According to ωB97X-D3(BJ), gaseous FeBr(CO) (name: bromo(carbonyl)iron) has a Fe–Br distance of 2.309 Å, a Fe–C distance of 1.837 Å and an angle Br-Fe-C of 180 °.

According to ωB97X-D3(BJ), gaseous FeBr2(CO)4 (name: dibromotetracarbonyliron) has a centre-to-ligand Fe–Br distance of 2.404 Å, a centre-to-ligand Fe–C distance of 1.870 Å, a θ(Br–Fe–Br) of 180 °, an angle Br-Fe-C of 90 °, a minimum bond angle θ(C–Fe–C) of 90 ° and a max. bond angle C-Fe-C of 180 °.